{"compound": "ordered MgSiAs0.5P1.5", "space_group": "No. 5", "system": "arsenic-site vacancy (V(As))", "method": "r2SCAN with HSE06 band edges", "emission bandwidth at 300 K for electron capture by a center of charge +1 [eV]": 0.33}
{"compound": "MgInAlTe4", "space_group": "I-4", "system": "Cr on Mg's site", "method": "r2SCAN+rVV10 with HSE06 band edges", "PL FWHM (300 K, hole capture, initial charge -1) [eV]": 0.21}
{"compound": "O2Ti-II", "space_group": "No. 60", "system": "carbon substituting for oxygen (C(O))", "method": "r2SCAN with HSE06 band edges", "remark": "further charges may be stable", "PL FWHM (300 K, hole capture, initial charge -2) [eV]": 0.57}
{"compound": "ZnBr2", "space_group": "I41/acd", "system": "interstitial Br", "method": "r2SCAN+rVV10 with HSE06 band edges", "emission bandwidth at 300 K for electron capture by a center of charge 0 [eV]": 0.61}
{"compound": "LiN3", "space_group": "No. 12", "system": "nitrogen-site vacancy (V(N)), 2d site at (0, 0.5, 0.5)", "method": "r2SCAN with HSE06 band edges", "PL FWHM (300 K, hole capture, initial charge 0) [eV]": 1.12}
{"compound": "Li5TlO4", "space_group": "P42/nmc", "system": "Dy on Tl's site", "method": "r2SCAN with HSE06 band edges", "emission bandwidth at 300 K for electron capture by a center of charge +1 [eV]": 0.65}
{"compound": "MgNb2O6", "space_group": "Pbcn", "system": "Al on Mg's site", "method": "r2SCAN with HSE06 band edges", "remark": "further charges may be stable", "PL FWHM (300 K, hole capture, initial charge 0) [eV]": 0.66}
{"compound": "MoO12Se3Y2", "space_group": "No. 2", "system": "nitrogen substituting for oxygen (N(O)), 2i site at (0.08, 0.6, 0.38)", "method": "r2SCAN with HSE06 band edges", "emission bandwidth at 300 K for electron capture by a center of charge 0 [eV]": 0.62}